DFT results

* 4H-SiC [P63mc], interstitial Rh, 4H polytype, charge +2, spin 1/2, about Cs symmetry, nucleus: C with 4 Si at 1.91 to 2.01 Å and 1 Rh at 2.20 Å, 2.2 Å from the atom with the most spin, mean of 2 alike: r²SCAN on HSE06 geometries (remark: in a test radical the isotropic part was over 25% off the all-electron value) ¹³C Fermi contact term a 9.79 MHz, b(¹³C) (where A∥ = a + 2b) 2.01 MHz
* C [Fd-3m], Al on C's site next to Sn on C's site, charge 0, spin 1/2, about Cs symmetry, nucleus: C with 3 C at 1.47 to 1.53 Å and 1 Al at 1.81 Å, 2.21 Å from the atom with the most spin: PBEsol on HSE06 geometries ¹³C Fermi contact term a 90.8 MHz, b(¹³C) (where A∥ = a + 2b) 38.1 MHz, Voronoi spin population of the atom 0.303 electrons